Simulation summary

1. amorphous HfO2 with 6.7 OH per nm², surface Hf atom (bonded to 6 O, and to F of the adsorbate; 3.3 Å below the adsorbate-free surface's top heavy atom) beside intact adsorbed CHF3, coverage 0.84 per nm²: r2SCAN+rVV10 (remark: one small patch, and a learned potential made the glass) shortest bond length Hf-O 1.97 Å, longest bond length Hf-O 2.24 Å, bond length Hf-F (to the adsorbate) 2.69 Å